Computed values

compound; symmetry; case; theory; lowest q = 0 optical phonon frequency ν_opt (minus sign if imaginary) [cm-1]
TiNiGa; P-62m; -0.5% biaxial strain in the (10-10) plane; MACE-MPA-0 (machine-learned potential); 116.2